Simulation summary

| Crystal | Case | Functional | Remark | Result |
|---|---|---|---|---|
| isolated neutral Re–Bi diatomic system | lowest state identified, atoms colliding head-on, vs. initial relative kinetic energy | scalar-relativistic r2SCAN | not checked against measurements; lacks spin-orbit coupling, which matters here | apsis of the collision at 1 eV 2.083 Å; apsis of the collision at 3 eV 1.992 Å; apsis of the collision at 10 eV 1.819 Å; apsis of the collision at 30 eV 1.596 Å; apsis of the collision at 100 eV 1.305 Å |
| gas-phase dissociative electron attachment e⁻ + InH2(SiMe3) → InH2 + SiMe3⁻ | - | B2GP-PLYP-D3(BJ)//ωB97X-D3(BJ) | not checked against measurements | thermochemical threshold at 0 K 1.94 eV |
| β-Si3N4(0001) with 6.0 NH2 and 6.0 NH per nm² | reaction N-H* + ZrCp(NMe2)3 → N-Zr(C5H5)(NMe2)2* + HNMe2 (first ligand exchange), 1.50 nm² cell | r2SCAN+rVV10 | - | net charge of the reacting H atom from Bader analysis of the transition state 0.47 e; net charge of the reacting Zr atom from Bader analysis of the transition state 2.33 e |
| hydroxylated m-HfO$_2$($\bar{1}$11) with 2.3 terminal and 2.3 bridging OH groups per nm² | reaction O-H* + ZrCl4 → O-ZrCl3* + HCl (first ligand exchange), slab model with a 1.31 nm² lateral cell | r2SCAN+rVV10 | this method missed its lab check on barriers; a lower path may exist | apparent activation energy (TS relative to the separated reactants) -1.88 eV; reverse barrier relative to an intermediate state 1.05 eV |
| bare W(110) slab | MoF6 adsorbed, 1.13 nm² slab cell, gas phase at 10 Pa | transition-state theory on optB88-vdW//r2SCAN+rVV10 | not checked against measurements | log10 θ$_{eq}$ of the intact molecule at 250 °C, neglecting reactions 0.0 |
| [Al(C$_3$H$_2$O$_4$)(H$_2$O)$_4$]⁺ cation in water | octahedral, singlet, ligand bound by 2 carboxyl O; ligand, in any protonation state: malonate | ωB97M-V/SMD//B3LYP-D4 with no outer waters | - | orbital energy of the HOMO -10.139 eV; lowest virtual orbital energy ε$_L$ (possibly a diffuse state) 0.393 eV; continuum-model energy of solvation -521.3 kJ mol⁻¹; total dipole moment (COM origin) 23.25 D |
| bare Co(0001) slab | reaction [C4H9S]* + Hf(NMe2)4 → NMe2* + [C4H9S]Hf(NMe2)3 (Hf(NMe2)4 = tetrakis(dimethylamido)hafnium) at a full inhibitor layer of butanethiol (bound by BuSH → C4H9S* + ½ H2; 6.1 per nm²), 1.47 nm² slab cell, gas phase at 10 Pa | transition-state theory on rev-vdW-DF2//r2SCAN+rVV10 | not checked against measurements; a surface atom is drawn up, over an unknown barrier; an inhibitor lifts off the surface, over an unknown barrier; from a constrained structure, not a true saddle; with estimated vibrations | decadic logarithm of the rate coefficient in s⁻¹ for reaction out of the adsorbed state at 250 °C -36.1 |
| water-induced Ga–O bond scission in aqueous GaF$_2$(H$_2$O)-OGa(OH)$_2$(H$_2$O) (a molecular model of Ga$_2$O$_3$) | 3 extra explicit H2O, pure water, hydrolysis reaction | ωB97M-V/SMD//B3LYP-D4 | this method missed its lab check; the metal has fewer neighbors than in many solids, so may react far more easily than its film; the metal may hold too few waters; ωB97M-V's barriers on metals are below measured ones; forms with a further bridge, which can be much lower, were left out | in vacuo electronic energy contribution to the free energy of activation at 25 °C 28.3 kJ mol⁻¹; continuum solvation contribution to ΔG‡ at 25 °C 19.8 kJ mol⁻¹; ZPE correction to the activation free energy at 25 °C -6.8 kJ mol⁻¹; thermal enthalpy contribution to the Gibbs free energy of activation at 25 °C -1.6 kJ mol⁻¹; −TΔS contribution to ΔG‡ at 25 °C 1.7 kJ mol⁻¹ |